Crystal  Space group  Method  Result
CoCsF4  P-1  r2SCAN+U  average Bader volume of Cs 35.3 Å3; average Bader volume of Co 7.3 Å3; average Bader volume of F 15.3 Å3
Sc3PtAg2  Cmmm  DFT (r2SCAN)  average Bader volume of Sc 11.3 Å3; average Bader volume of Pt 28.9 Å3; average Bader volume of Ag 25.8 Å3
PbSr5S6  C2/m  r2SCAN+rVV10  average Bader volume of Sr 18.8 Å3; average Bader volume of Pb 25.2 Å3; average Bader volume of S 34.3 Å3
Ga4LiI5  I4  r2SCAN+rVV10  average Bader volume of Li 4.5 Å3; average Bader volume of Ga 24.2 Å3; average Bader volume of I 45.8 Å3
FeMn3Sc2  Cmcm  DFT (r2SCAN)  average Bader volume of Sc 11.8 Å3; average Bader volume of Mn 17.8 Å3; average Bader volume of Fe 18.7 Å3
BiICl2  C2/m  r2SCAN+rVV10  average Bader volume of Bi 21.8 Å3; average Bader volume of I 49.7 Å3; average Bader volume of Cl 33.7 Å3
LuRb3P2  Ibam  r2SCAN+rVV10  average Bader volume of Rb 32.2 Å3; average Bader volume of Lu 17.1 Å3; average Bader volume of P 48.4 Å3
LiRbSiAs2  C2/m  r2SCAN+rVV10  average Bader volume of Rb 28.4 Å3; average Bader volume of Li 3.5 Å3; average Bader volume of Si 15.2 Å3; average Bader volume of As 36.4 Å3